Simulation summary

With r²SCAN, we obtain for tetragonal AgBaHO (space group P4/nmm) a V/N of 16.1 Å³/atom.